First-principles data

rhenium cluster containing 3 atoms, supported on aluminum(111) was studied in r²SCAN+rVV10 (remark: this method missed its lab check; reactions weren't searched for, so a lower one may exist), where its ΔE (surface-bond-breaking vs lowest-energy intact configuration) equals -3.05 eV.
a 1T-PtSe2-monolayer-supported Mn5 cluster was studied in r²SCAN+rVV10 (remark: a lower structure may have been missed; this method missed its lab check; reactions weren't searched for, so a lower one may exist), where its ΔE (surface-bond-breaking vs lowest-energy intact configuration) equals -6.92 eV.
Ti2 supported on trimethylsilylated α-cristobalite SiO2(101) with OSiMe3 and OH surface densities of 2.4 and 2.4 nm⁻², respectively was studied in r²SCAN+rVV10 (remark: this method missed its lab check; reactions weren't searched for, so a lower one may exist), where its ΔE (surface-bond-breaking vs lowest-energy intact configuration) equals -4.58 eV.
Within r²SCAN+rVV10, a 2-atom Re cluster on bare C54-TiSi2(001) (remark: the thin slab distorts; the surface is metastable, as it has a lower form; this method missed its lab check; reactions weren't searched for, so a lower one may exist) is found to have a ΔE (surface-bond-breaking vs lowest-energy intact configuration) of -3.47 eV.